When the recoil ejection of SiBr from the surface of Si(111) with one Si-H bond per outermost atom, of which 0.9 per nm² are converted to Si-Br (center-of-mass impulse on SiBr along the outward normal, with its Si atom 2.26 Å below the highest atom and 3 Si-Si bonds to the substrate, cell area 1.15 nm², T = 0 K) is calculated with DFT (r2SCAN) (remark: on a coarse k-mesh that may miss the band edges), the computed band-gap energy of the slab before the impulse is applied is 1.46 eV.